Calculations on a two-dimensional structure of ordered Hf0.5Zr0.5S2 with GGA-PBE yield an ionization potential (IP) of 6.4 eV.